First-principles data

Crystal; Symmetry; System; Method; Remark; Energy difference ΔE with respect to the I-4 arrangement having 100% dissimilar-atom pairs [meV atom⁻¹]
CsRbOsO4; I-4; I-4 order with 78% unlike pairs; LDA; doubtful: it includes the strain energy of another functional's geometry; -1.356
BGeLiS4; C2; -; PBEsol+D3(BJ); doubtful: it includes the strain energy of another functional's geometry; 152.2